When tetragonal Pb2AsTaO6 (P4/mmm) (at 8 GPa) is calculated with DFT (PBE), the atomic volume is 13.2 Å^3/atom. We ran PET-OMAD-S (machine-learned potential) on tetragonal Ga3AlP4 (P-4m2) and found that its atomic volume is 20.2 Å^3/atom.